{"compound": "AsCaCu", "space_group": "I4_1md", "system": "neutral copper antisite on the arsenic site (Cu_As), 30-atom cell", "method": "r2SCAN meta-GGA", "density of states N(E) averaged over approximately E_F ± 0.4 eV [states/eV per atom]": 0.293}